Crystal  Case  Theory  Remark  Zn 2p3/2 binding energy (referenced to the vacuum level of the adsorbate-free surface, calibrated to one measured line) [eV]
bare wurtzite ZnO(10-10)  surface Zn atom (bonded to 3 O, and to Cl of the adsorbate; level with the adsorbate-free surface's top heavy atom; one of 2 alike) beside the adsorbed product of the step MoO2Cl2 → MoO2Cl* + Cl*, coverage 0.75 per nm²  PBEsol ΔSCF on r2SCAN+rVV10 geometries  its lab check passed, but had no case like this; its calibration, in a metal, may not carry over; the product may have lower forms  1026.84
bare a-InGaZnO4  surface Zn atom (bonded to 4 O; 1.6 Å below the adsorbate-free surface's top heavy atom) beside reacted Ta(NMe2)5 (split into C8H24N4Ta (on Ga and O) and C2H6N (on Ga)), adsorbed at a surface density of 0.86 × 10¹⁴ per cm²  r2SCAN ΔSCF on r2SCAN+rVV10 geometries  its lab check passed, but had no case like this; one small patch, and a learned potential made the glass; its calibration, in a metal, may not carry over; other products may be lower  1027.04